Q: What does r²SCAN give for Ba3NF3 (Pm-3m)?
A: The formation energy per atom is -2.79 eV atom⁻¹.

Task: estimate the r2SCAN+U result for Pd3Ca2O8 (C2/m).
Answer: formation energy per atom -1.52 eV atom⁻¹

Task: estimate the r²SCAN result for ordered ZnSn0.5Ge0.5Sb2 (I-4).
Answer: formation energy per atom -0.08 eV atom⁻¹

Task: estimate the HSE06+D3 result for ordered Cd0.5Zn0.5Te (I-42d).
Answer: formation energy per atom -0.50 eV atom⁻¹

Q: What does r²SCAN give for GaZr5Sb3 (P6_3/mcm)?
A: The formation energy per atom is -0.87 eV atom⁻¹.

Q: What does r2SCAN+rVV10 give for Ca6Zn2In (Immm)?
A: The formation energy per atom is -0.26 eV atom⁻¹.

Q: What does r²SCAN give for Sc7Si2Te2 (Imm2)?
A: The formation energy per atom is -0.87 eV atom⁻¹.

Task: estimate the r²SCAN result for Zr2Sb (I4/mmm).
Answer: formation energy per atom -0.74 eV atom⁻¹

Task: estimate the r²SCAN result for InSi3C3N (Pm).
Answer: formation energy per atom -0.22 eV atom⁻¹

Task: estimate the r2SCAN+U result for Na3V3O8 (C2/c).
Answer: formation energy per atom -2.41 eV atom⁻¹

Task: estimate the r²SCAN result for Pt5La (P6/mmm).
Answer: formation energy per atom -0.83 eV atom⁻¹

Q: What does optB86b-vdW give for ilmenite NaSbO3?
A: The formation energy per atom is -1.72 eV atom⁻¹.